Calculations on anti-rutile Ti2N with r²SCAN+rVV10 yield a bulk modulus of 220 GPa.